Compound	Symmetry	Case	Method	Activation barrier for sodium vacancy migration in three dimensions [eV]
Na5InO4	Pmmn	ion: Na, by: vacancy, directions: 3	r2SCAN (on a learned potential's structures, which DFT didn't relax again where its forces were small, with any size correction from that potential's own relaxations)	0.41